DFT results

CeKFr2F6 (space group No. 225) by r2SCAN+U → sizes of spin moments (with spin-orbit coupling, Ce) 0.92 μB, net spin moment (with spin-orbit coupling) 0.99 μB per formula unit
ordered FeTe0.75Se0.25 (space group No. 35) by r2SCAN+rVV10 → sizes of spin moments (with spin-orbit coupling, Fe) 3.04 μB
GaHfLa (space group No. 129) by r2SCAN → sizes of spin moments (with spin-orbit coupling, La) 0.18 μB
AcON (space group No. 12) by r2SCAN → sizes of spin moments (with spin-orbit coupling, N) 0.26 μB
SnScY (space group No. 139) by r2SCAN → sizes of spin moments (with spin-orbit coupling, Y) 0.19 μB, sizes of spin moments (with spin-orbit coupling, Sc) 0.33 μB, net spin moment (with spin-orbit coupling) 0.89 μB per formula unit
HgCu2K3Cl9 (space group No. 12) by r2SCAN+rVV10 → sizes of spin moments (with spin-orbit coupling, Cu) 0.39 μB
ZnPuPN (space group No. 166) by r2SCAN → sizes of spin moments (with spin-orbit coupling, Pu) 3.56 μB, sizes of spin moments (with spin-orbit coupling, N) 0.29 μB, net spin moment (with spin-orbit coupling) 3.85 μB per formula unit
PuCoPb2O8 (space group No. 10) by r2SCAN → sizes of spin moments (with spin-orbit coupling, Pu) 2.74 μB
6H perovskite Os2Ba3NaO9 by r2SCAN → sizes of spin moments (with spin-orbit coupling, Os) 0.61 μB, net spin moment (with spin-orbit coupling) 2.98 μB per formula unit
KYbS2O8 (space group No. 2) by r2SCAN → sizes of spin moments (with spin-orbit coupling, Yb) 0.85 μB, net spin moment (with spin-orbit coupling) 0.91 μB per formula unit
Ga3Ir4Co (space group No. 139) by r2SCAN → sizes of spin moments (with spin-orbit coupling, Co) 2.01 μB, net spin moment (with spin-orbit coupling) 2.45 μB per formula unit
SnCoSc (space group No. 63) by r2SCAN → sizes of spin moments (with spin-orbit coupling, Co) 1.27 μB